First-principles data

Q: What does LAK give for BiScNa<sub>2</sub>Se<sub>2</sub>S<sub>2</sub> (space group P2/m) (ε<sub>biax</sub> = +1.5% in the (001) plane)?
A: The hole eff. mass (directional harmonic avg.) is 0.455 m0 and the median photon energy hν for optical transitions is 4.821 eV.

Q: What does PBEsol give for In<sub>3</sub>Al<sub>3</sub>Se<sub>2</sub>S<sub>4</sub> (space group P1) (remark: doubtful: the gap is so narrow that the bands may be inverted)?
A: The hole eff. mass (directional harmonic avg.) is 0.376 m0.

Q: What does r²SCAN+D3(BJ) give for Zr<sub>3</sub>CaSr<sub>2</sub>O<sub>9</sub> (space group Pm) (remark: doubtful)?
A: The hole eff. mass (directional harmonic avg.) is 3.034 m0.

Task: estimate the rVV10 result for C<sub>10</sub>H<sub>16</sub>N<sub>2</sub>O<sub>2</sub> (space group P-1) (at p = 1 GPa) (remark: doubtful).
Answer: hole eff. mass (directional harmonic avg.) 4.629 m0

Q: What does r²SCAN+rVV10+SOC give for carbon disulfide (space group P4<sub>2</sub>/mnm) (remark: doubtful)?
A: The hole eff. mass (directional harmonic avg.) is 1.173 m0.

Task: estimate the r²SCAN+D3(BJ) result for C<sub>4</sub>H<sub>6</sub>N<sub>6</sub>O<sub>3</sub> (space group C2/c) (remark: doubtful).
Answer: hole eff. mass (directional harmonic avg.) 5.008 m0

Task: estimate the HSE06 result for PbGeSi<sub>4</sub>N<sub>8</sub> (space group I-4) (shear strain of +4.5% between the [100] and [001] directions) (remark: doubtful).
Answer: hole eff. mass (directional harmonic avg.) 1.349 m0

Q: What does r²SCAN+SOC give for Al<sub>3</sub>Ga<sub>4</sub>Sb<sub>4</sub>As<sub>3</sub> (space group Imm2)?
A: The hole eff. mass (directional harmonic avg.) is 0.121 m0.

Task: estimate the PBEsol result for HfBi<sub>2</sub>Cu<sub>2</sub>O<sub>4</sub>SeS (space group Cmcm) (remark: doubtful).
Answer: hole eff. mass (directional harmonic avg.) 0.677 m0

Q: What does GLLB-SC give for BiCuRb<sub>2</sub>Cs<sub>3</sub>Sb (space group R3m) (at p = 2 GPa)?
A: The hole eff. mass (directional harmonic avg.) is 1.240 m0.

Q: What does GLLB-SC give for 4H-zinc sulfide (shear strain of +5.4% between the [0001] and [1-100] directions)?
A: The hole eff. mass (directional harmonic avg.) is 0.491 m0.
In the lab, unstrained ZnS (phase not stated) shows a hole mass of 0.59 m_e.

Q: What does MGGAC give for ordered Al<sub>0.8</sub>Ga<sub>0.2</sub>As (space group I-4)?
A: The hole eff. mass (directional harmonic avg.) is 0.308 m0.

Task: estimate the PBEsol result for wurtzite cadmium selenide (+2.4% axial strain along [1-100] at fixed cross-section).
Answer: hole eff. mass (directional harmonic avg.) 0.164 m0, elastic strain energy 3.629 meV atom⁻¹ and longitudinal stress in uniaxial tension (+) or compression (−) 1.707 GPa
When unstrained CdSe (P63mc) is measured, the hole mass is 0.6 m_e.

Task: estimate the PBEsol result for ordered IrSnSe<sub>0.5</sub>S<sub>0.5</sub> (space group Pc) (under biaxial strain of +2.4% in the (010) plane, other dimensions fixed) (remark: doubtful).
Answer: hole eff. mass (directional harmonic avg.) 0.338 m0

Task: estimate the rVV10 result for C<sub>10</sub>H<sub>6</sub>Se<sub>2</sub> (space group P-1).
Answer: hole eff. mass (directional harmonic avg.) 1.932 m0

Task: estimate the rVV10 result for C26H16O2 (space group P21/c) (remark: doubtful: the cell isn't fully relaxed).
Answer: hole eff. mass (directional harmonic avg.) 1.772 m0

Task: estimate the mBEEF result for SnSrCs<sub>2</sub>GeS<sub>4</sub> (space group Cm).
Answer: hole eff. mass (directional harmonic avg.) 0.683 m0

Q: What does MS2 give for Pb<sub>2</sub>SrTe<sub>3</sub> (space group P-3m1)?
A: The hole eff. mass (directional harmonic avg.) is 0.255 m0.

Task: estimate the r²SCAN+D3(BJ) result for ordered AlP<sub>0.875</sub>As<sub>0.125</sub> (space group Fmm2).
Answer: hole eff. mass (directional harmonic avg.) 0.354 m0

Task: estimate the N12 result for ordered Ba<sub>0.5</sub>Sr<sub>0.5</sub>Tl<sub>2</sub>S<sub>2</sub> (space group P2/m).
Answer: hole eff. mass (directional harmonic avg.) 0.394 m0

Q: What does GFN1-xTB (tight binding) give for SnTi<sub>3</sub>O<sub>8</sub> (space group P2) (+1.5% axial strain along [100] at fixed cross-section)?
A: The hole eff. mass (directional harmonic avg.) is 1.228 m0, the elastic strain energy is 1.573 meV atom⁻¹ and the longitudinal stress in uniaxial tension (+) or compression (−) is 3.637 GPa.

Task: estimate the LAK result for Cs2HfBr5I (space group I4mm).
Answer: hole eff. mass (directional harmonic avg.) 1.070 m0

Task: estimate the TASK result for BiTeF (space group P3m1).
Answer: hole eff. mass (directional harmonic avg.) 0.521 m0 and median photon energy hν for optical transitions 4.481 eV

Q: What does r2SCAN give for 2H-BaNiO3 (space group P63/mmc)?
A: The hole eff. mass (directional harmonic avg.) is 2.061 m0.